Computed values

When ScGd3O6 (Ia-3, No. 206) is calculated with r2SCAN meta-GGA, the net spin moment is 0.00 μB/atom.

When NdKGeS4 (P2_1, No. 4) is calculated with r2SCAN meta-GGA (remark: 4f moments left out), the net spin moment is 0.00 μB/atom.

We ran r2SCAN meta-GGA on W5Ta6Ti (P2/m, No. 10) and found that its net spin moment is 0.00 μB/atom.

We ran revTPSS on MnP-type NiSi and found that its net spin moment is 0.00 μB/atom.